crystal  space group  system  method  remark  result
strontium vanadium carbide SrV2C2  No. 99  ferromagnetic configuration  DFT (PBE)  -  a 3.818 Å; c-axis length 5.809 Å; ρ 4.186 g cm⁻³; average nearest-neighbour interatomic distance 2.119 Å
molybdenum rhenium oxide MoRe2O9  No. 123  -1% biaxial strain parallel to (100)  DFT (PBEsol)  doubtful  near-Fermi-level density of states (DOS, window half-width ≈ 0.4 eV) 0.163 states/eV per atom; energy relative to the unstrained structure 6.202 meV atom⁻¹